Simulation summary

zinc-blende indium monophosphide (space group F-43m), +2% biaxial strain in the (001) plane, other dimensions held; PET-OMat-S (machine-learned potential); energy relative to the unstrained cell 8.192 meV/atom; mean in-plane stress, positive in tension 2.364 GPa